- TaMo₂CuAl₇ (space group #8), V_Al× (next to 7 Al, 3 Mo and 2 Ta), 33-atom supercell, referenced to the pure elements: MACE-MPA-0 (machine-learned potential) formation energy 2.3 eV
- La₄Ti₅Te₃O₂₄ (space group #1), V_Ti× (site 1 of 5), 36-atom supercell, referenced to the pure elements: DFT (PBE) formation energy 11.1 eV
- ordered TaW₀.₅Mo₀.₅C₂ (space group #38), V_C× (next to 1 Mo, 3 Ta and 2 W), 24-atom supercell, referenced to the pure elements: r2SCAN meta-GGA formation energy 1.4 eV
- Ga3AlO6 (space group Cm), neutral O vacancy (site 2 of 6), 30-atom cell, from the pure elements: SevenNet-0 (machine-learned potential) formation energy 4.6 eV
- YScTa₂O₈ (space group #3), V_O× (next to 2 Ta and 1 Y), 24-atom supercell, referenced to the pure elements: r2SCAN meta-GGA formation energy 6.4 eV
- In3GaPAs3 (space group Pmm2), neutral As-on-Ga antisite, 32-atom cell, from the pure elements: PET-OMat-S (machine-learned potential) formation energy 1.5 eV
- ordered Ga₀.₅In₀.₅As₀.₅Sb₀.₅ (space group #25), As_Sb×, 32-atom supercell, referenced to the pure elements: PBEsol+D3 (remark: doubtful: it includes the strain energy of another functional's geometry) formation energy -0.4 eV
- Sc3AlN4 (space group C2/m), neutral Sc vacancy (site 2 of 2), 32-atom cell, from the pure elements: DFT-LDA (remark: doubtful: it includes the strain energy of another functional's geometry) formation energy 9.6 eV
- HfZrCN (space group #160), Zr_Hf×, 28-atom supercell, referenced to the pure elements: DFT (PBE) formation energy 0.1 eV
- ordered HfSn₀.₅Si₀.₅O₄ (space group #119), V_Hf× (8-fold site), 24-atom supercell, referenced to the pure elements: optB88-vdW formation energy 18.4 eV
- TaSiC2 (space group P3m1), neutral Si-on-Ta antisite (site 2 of 2), 32-atom cell, from the pure elements: DFT (PBE) formation energy 0.6 eV
- ordered In₀.₅Ga₀.₅S (space group #187), V_Ga×, 32-atom supercell, referenced to the pure elements: SevenNet-l3i5+D3(BJ) (machine-learned potential) formation energy 2.5 eV
- ordered In₀.₇₅Ga₀.₂₅P₀.₂₅Sb₀.₇₅ (space group #38), V_P×, 32-atom supercell, referenced to the pure elements: DFT (PBEsol) formation energy 2.0 eV
- MgZnO2 (space group R-3m), neutral O vacancy, 28-atom cell, from the pure elements: SevenNet-0 (machine-learned potential) formation energy 5.7 eV
- ordered Si₀.₅Ge₀.₃₇₅Sn₀.₁₂₅ (space group #156), Ge_Si× (next to 4 Ge), 32-atom supercell, referenced to the pure elements: DFT-LDA (remark: doubtful: it includes the strain energy of another functional's geometry) formation energy -0.1 eV
- GeS2 (space group Ibam), neutral S vacancy, under -2.4% of biaxial strain in the (001) plane, 36-atom cell, Ge-rich: rVV10 formation energy 1.2 eV
- C15b HfNi₅, Cᵢ×, 24-atom supercell, Ni-rich conditions: DFT (PBEsol) formation energy 1.1 eV
- Na3Bi (space group Fm-3m), neutral Bi vacancy, 32-atom cell, Bi-rich: r2SCAN meta-GGA (remark: doubtful) formation energy 2.9 eV
- InGaAl₄N₆ (space group #8), Cuᵢ×, 36-atom supercell, referenced to the pure elements: DFT (PBEsol) formation energy 5.5 eV
- ordered AlSe₀.₅S₀.₅ (space group #31), V_Al× (next to 1 Al and 3 S), 32-atom supercell, referenced to the pure elements: DFT-LDA (remark: doubtful: it includes the strain energy of another functional's geometry) formation energy 3.1 eV
- Si5C3 (space group P1), neutral C vacancy (site 3 of 3), 32-atom cell, C-rich: r2SCAN meta-GGA formation energy 0.7 eV
- ordered Mo₀.₇₅W₀.₂₅S₂ (space group #44), V_S× (site 3 of 4), 24-atom supercell, referenced to the pure elements: PET-OMAD-S+D3(BJ) (machine-learned potential) formation energy 3.6 eV
- ZrO2 (space group P42/nmc), neutral O vacancy, 24-atom cell, Zr-rich: DFT (PBE) (remark: doubtful: it includes the strain energy of another functional's geometry) formation energy 0.6 eV
- ordered Sc₀.₅In₀.₂₅Al₀.₂₅N (space group #166), V_Sc×, 32-atom supercell, referenced to the pure elements: SevenNet-l3i5+D3(BJ) (machine-learned potential) formation energy 7.2 eV